At the r²SCAN level, Fe12Mo2Ti3Zr (#189) shows a maximum magnetic moment on an individual atom of 2.64 μ_B, a saturation magnetization of 1.24 T, a magnitude of the spin polarisation of the Fermi-level density of states of 21 % and an energy of the lowest non-ferromagnetic order relative to the ferromagnetic state of 42 meV per magnetic atom.